DFT results

S$_5$Se$_3$Sn$_2$V$_2$ in Pm, selenium-site arsenic (As$_{Se}$) (site 2 of 3), 1 out of 6 by rVV10 -> total magnetization of the cell 3.715 Bohr magnetons, max. atomic spin moment m$_s$ 1.042 Bohr magnetons
Cl$_6$Fr$_2$InLi in Fm-3m, neutral vacant chlorine site (Va$_{Cl}$), 30-atom simulation cell by vdW-DF2 -> total magnetization of the cell 0.990 Bohr magnetons, max. atomic spin moment m$_s$ 0.324 Bohr magnetons
α-Al2O3 in R-3c, Au substituting for Al, 1 in 16 by mBJ -> total magnetization of the cell 2 Bohr magnetons, max. atomic spin moment m$_s$ 0.906 Bohr magnetons
Ga$_3$In$_4$Sb$_7$ in Cm, neutral antimony-on-gallium antisite (Sb$_{Ga}$) (site 1 of 3), 42-atom simulation cell by DFT (PBEsol) (remark: doubtful) -> total magnetization of the cell 0.444 Bohr magnetons, max. atomic spin moment m$_s$ 0.053 Bohr magnetons
double perovskite GeLa$_2$MgO$_6$, magnesium-site gold (Au$_{Mg}$), 1 out of 7 by r2SCAN+rVV10 -> total magnetization of the cell 1 Bohr magnetons, max. atomic spin moment m$_s$ 0.485 Bohr magnetons
F$_7$FrY$_2$ in Cmmm, neutral vacant fluorine site (Va$_{F}$) (site 3 of 3), 30-atom simulation cell by DFT (r2SCAN) -> total magnetization of the cell 1 Bohr magnetons, max. atomic spin moment m$_s$ 0.068 Bohr magnetons
InGa3Al4N8 in P3m1, Zn substituting for Al (site 4 of 4), 1 in 12 by DD-r2SCANH (remark: doubtful) -> total magnetization of the cell 0.111 Bohr magnetons, max. atomic spin moment m$_s$ 0.022 Bohr magnetons
α-O$_8$V$_2$Zn$_3$, zinc-site gold (Au$_{Zn}$) (site 2 of 2), 1 out of 6 by DFT (r2SCAN) -> total magnetization of the cell 1 Bohr magnetons, max. atomic spin moment m$_s$ 0.500 Bohr magnetons
Cl$_8$CrLi$_5$ in Cmmm, neutral vacant chlorine site (Va$_{Cl}$) (next to 5 Li), 28-atom simulation cell by PBEsol+SOC -> total magnetization of the cell 6.998 Bohr magnetons, max. atomic spin moment m$_s$ 3.243 Bohr magnetons, maximum absolute m$_{orb}$ over all atomic sites 0.029 Bohr magnetons
orthorhombic CaGe$_2$O$_5$, germanium-site niobium (Nb$_{Ge}$) (6-fold site), 1 out of 8 by DFT (PBEsol) (remark: doubtful: the moment doesn't fit the electron count, so bands are partly filled on this k-mesh) -> total magnetization of the cell 0.556 Bohr magnetons, max. atomic spin moment m$_s$ 0.257 Bohr magnetons
LuNbO$_8$Si$_2$ in I-4, neutral vacant lutetium site (Va$_{Lu}$), 60-atom simulation cell by DFT (r2SCAN) -> total magnetization of the cell 3 Bohr magnetons, max. atomic spin moment m$_s$ 0.279 Bohr magnetons
2H-YCuO2 in P63/mmc, Hg substituting for Cu, 1 in 8 by DFT (r2SCAN) -> total magnetization of the cell 1 Bohr magnetons, max. atomic spin moment m$_s$ 0.197 Bohr magnetons
Sc2IrCo in Fm-3m, neutral Sc vacancy, 32-atom cell by r2SCAN+rVV10 (remark: doubtful) -> total magnetization of the cell 4.653 Bohr magnetons
α-CaF$_2$, calcium-site niobium (Nb$_{Ca}$), 7.69% Nb doping by mTASK (remark: doubtful: a missing or small moment may come from starting with too little spin, or none) -> total magnetization of the cell 1 Bohr magnetons, max. atomic spin moment m$_s$ 0.819 Bohr magnetons
SrTiO3 in Imma, N substituting for O (5-fold site), 16.7% N by PBEsol+U -> total magnetization of the cell 0.997 Bohr magnetons, max. atomic spin moment m$_s$ 0.490 Bohr magnetons
CoCuNiO$_4$ in Imma, oxygen-site nitrogen (N$_{O}$) (next to 1 Co, 1 Cu and 2 Ni), 1 out of 16 by DFT (r2SCAN) -> total magnetization of the cell 1 Bohr magnetons
NaTlS3 in Cm, As substituting for S (next to 2 S), 1 in 18 by optB88-vdW -> total magnetization of the cell 0.999 Bohr magnetons, max. atomic spin moment m$_s$ 0.238 Bohr magnetons
alpha-Li$_2$O, lithium-site ruthenium (Ru$_{Li}$), 1 out of 32 by PBEsol+U+SOC -> total magnetization of the cell 2.987 Bohr magnetons, max. atomic spin moment m$_s$ 2.014 Bohr magnetons, maximum absolute m$_{orb}$ over all atomic sites 0.234 Bohr magnetons
α-quartz GeO$_2$, germanium-site palladium (Pd$_{Ge}$), 1 out of 9 by WC -> total magnetization of the cell 2 Bohr magnetons, max. atomic spin moment m$_s$ 0.813 Bohr magnetons
In6As5Sb in C2, Fe substituting for In (next to 4 As), 1 in 24 by DFT (PBEsol) (remark: doubtful: the moment doesn't fit the electron count, so bands are partly filled on this k-mesh) -> total magnetization of the cell 4.496 Bohr magnetons, max. atomic spin moment m$_s$ 3.178 Bohr magnetons
CoIrRu in I4mm, ruthenium-site indium (In$_{Ru}$), 1 out of 9 by DFT (PBEsol) (remark: doubtful) -> total magnetization of the cell 9.746 Bohr magnetons
AsP$_2$Rb$_2$ in Fmmm, neutral vacant rubidium site (Va$_{Rb}$) (8-fold site), 50-atom simulation cell by MS-PBEl (remark: doubtful: the moment doesn't fit the electron count, so bands are partly filled on this k-mesh) -> total magnetization of the cell 0.696 Bohr magnetons, max. atomic spin moment m$_s$ 0.022 Bohr magnetons
Pd$_9$Ta$_2$V in P4/mmm, neutral vacant tantalum site (Va$_{Ta}$), 24-atom simulation cell by hybrid DFT (HSE06) (remark: not the ground state) -> total magnetization of the cell 3.583 Bohr magnetons, max. atomic spin moment m$_s$ 1.915 Bohr magnetons
CuO$_7$Rb$_4$Si$_2$ in P-1, neutral vacant oxygen site (Va$_{O}$) (site 3 of 4), 28-atom simulation cell by r2SCAN+D4 -> total magnetization of the cell 2 Bohr magnetons, max. atomic spin moment m$_s$ 0.621 Bohr magnetons
ordered InP$_{0.75}$As$_{0.25}$ in Pm, indium-site silicon (Si$_{In}$) (site 1 of 8), 1 out of 16 by DFT (PBEsol) (remark: doubtful: the moment doesn't fit the electron count, so bands are partly filled on this k-mesh) -> total magnetization of the cell 0.552 Bohr magnetons, max. atomic spin moment m$_s$ 0.060 Bohr magnetons
davemaoite (CaO$_3$Si) in Pm-3m, silicon-site iridium (Ir$_{Si}$), 1 out of 7 by DFT (PBEsol) -> total magnetization of the cell 1 Bohr magnetons, max. atomic spin moment m$_s$ 0.438 Bohr magnetons
CrO$_5$P in Cc, chromium-site molybdenum (Mo$_{Cr}$), 1 out of 4 by r2SCAN+rVV10 -> total magnetization of the cell 4 Bohr magnetons, max. atomic spin moment m$_s$ 1.585 Bohr magnetons
Al$_3$AsInP$_3$ in Cm, neutral vacant arsenic site (Va$_{As}$), 48-atom simulation cell by DFT (LDA) (remark: doubtful: the moment doesn't fit the electron count, so bands are partly filled on this k-mesh) -> total magnetization of the cell 0.745 Bohr magnetons, max. atomic spin moment m$_s$ 0.179 Bohr magnetons
half-Heusler AsHfRh, neutral interstitial rhodium (Rh$_{i}$), 24-atom simulation cell by PBEsol+SOC -> total magnetization of the cell 1.06 Bohr magnetons, max. atomic spin moment m$_s$ 0.452 Bohr magnetons, maximum absolute m$_{orb}$ over all atomic sites 0.057 Bohr magnetons
BaO$_7$Te$_2$Zn in Ama2, tellurium-site antimony (Sb$_{Te}$) (6-fold site), 1 out of 8 by DFT (r2SCAN) (remark: doubtful: the moment doesn't fit the electron count, so bands are partly filled on this k-mesh) -> total magnetization of the cell 0.553 Bohr magnetons, max. atomic spin moment m$_s$ 0.128 Bohr magnetons
In3Al5P8 in R3m, Ti substituting for Al (site 4 of 5), 1 in 20 by hybrid DFT (HSE06) -> total magnetization of the cell 1 Bohr magnetons, max. atomic spin moment m$_s$ 0.851 Bohr magnetons
AsSe$_3$Tl$_3$ in R3m, neutral arsenic-on-selenium antisite (As$_{Se}$), 28-atom simulation cell by DFT (PBEsol) (remark: doubtful) -> total magnetization of the cell 0.349 Bohr magnetons, max. atomic spin moment m$_s$ 0.070 Bohr magnetons